Simulation summary

Sc3Al3P2O6 in C2/m, monoclinic by EV93 -> effective mass of electrons 1.96 m₀
Au2CdSiSeTe3 in Cm, monoclinic by HSE06 hybrid DFT -> effective mass of electrons 0.06 m₀
MgCdZn2Te4 in Amm2, orthorhombic by optB88-vdW -> effective mass of electrons 0.07 m₀
BaCu2SiS4 in I-42m, tetragonal by DFT-LDA -> effective mass of electrons 0.24 m₀
ZnGa2Se3Te in P1, triclinic by r2SCAN meta-GGA -> effective mass of electrons 0.16 m₀
AlGa2PSb2 in I-4m2 by DFT-LDA (remark: doubtful) -> effective mass of electrons 0.18 m₀
HfTiN2O in I4mm, tetragonal by HLE17 (remark: doubtful) -> effective mass of electrons 0.44 m₀
Ba2Sc2Ag2Te5Se in Amm2, orthorhombic by DFT (PBEsol) -> effective mass of electrons 0.59 m₀
CaIn2TiO6 in R3, rhombohedral by DFT (PBEsol) -> effective mass of electrons 0.43 m₀
Ba2GeTe4 in P21/m, monoclinic by PBEsol+D3(BJ) (remark: doubtful) -> effective mass of electrons 0.62 m₀
Ag3As11 in Cm by HSEsol -> effective mass of electrons 0.19 m₀
Si2GeS6 in Fdd2, orthorhombic by r2SCAN meta-GGA -> effective mass of electrons 0.94 m₀
AuSeCl in P-1, triclinic by optPBE-vdW -> effective mass of electrons 0.32 m₀
Cs2KMoBr4F2 in I4/mmm, tetragonal by r2SCAN meta-GGA -> effective mass of electrons 0.99 m₀
TiRuAl2 in F-43m, cubic by TASK -> effective mass of electrons 0.48 m₀
GaIn4As5 in Imm2, orthorhombic by HSE06 hybrid DFT -> effective mass of electrons 0.03 m₀
Zn5S4Te in R3m by r2SCAN meta-GGA -> effective mass of electrons 0.18 m₀
AgAlGeS4 in I-4, tetragonal by r2SCAN meta-GGA (remark: doubtful) -> effective mass of electrons 1.17 m₀
Na4Au2PBi in Amm2, orthorhombic by r2SCAN meta-GGA (remark: doubtful) -> effective mass of electrons 0.14 m₀
CsBa2TaO5 in Immm, orthorhombic by HLE16 (remark: doubtful) -> effective mass of electrons 1.32 m₀
Rb2TaSCl5 in I4mm, tetragonal by N12 (remark: doubtful) -> effective mass of electrons 1.94 m₀
NaGaGe in P63/mmc, hexagonal by TASK (remark: doubtful) -> effective mass of electrons 0.22 m₀
LiAgAl2Se4 in I-4, tetragonal by mBJ -> effective mass of electrons 0.26 m₀
Ca2ICl3 in Cm, monoclinic by HSE06+D3(BJ) (remark: doubtful) -> effective mass of electrons 1.07 m₀